Calculated properties

According to HSE06, Li substituting for Bi (next to 6 Te) in Bi3Te2S [P-3m1] (1 in 18) has a calculated widest band gap in the vicinity of the Fermi level of 0.316 eV and a calculated electronic gap between occupied and empty levels of 0.000 eV.